Calculations on the reaction HI* → H* + I* on Ru(0001) precovered with 1.3 dmbd per nm² (1.59 nm² cell, dmbd: 2,3-dimethylbutadiene) with optB88-vdW//rev-vdW-DF2 (remark: the same calculation in rev-vdW-DF2 missed its lab check on clean surfaces' barriers; the clean surface's value is doubtful; the clean surface's cell may differ in width) yield a change in transition-state energy from the clean surface, with both energies relative to the gas of 0.26 eV. With r²SCAN+rVV10//rev-vdW-DF2, we obtain for the reaction Rh(EtCp)(chd)* → Rh(EtCp)* + chd* on Rh(211) precovered with 7.9 NH per nm² (1.78 nm² cell, chd: 1,3-cyclohexadiene) (remark: the same calculation in rev-vdW-DF2 missed its lab check on clean surfaces' barriers; the slab's lower magnetic state isn't used; it binds differently on the clean surface) a change in transition-state energy from the clean surface, with both energies relative to the gas of 3.45 eV.